Computed values

formula, symmetry, case, theory, remark, ballistic conductance normalised to width [G₀/nm], ballistic conductance per unit cross-sectional area [×10¹⁵ S/m²], ballistic conductance per area normalized to the bulk value, (σ/τ)/(σ/τ)_bulk at equal constant τ
NiAl, "Pm-3m, #221", "substrate-free layer, 1.82 nm thick, parallel to the (110) plane, conduction along [001] at 300 K, 9 atomic planes thick", RPBE on rescaled r²SCAN geometries, not checked against measurements, 23.2, 0.970, 1.00, 0.851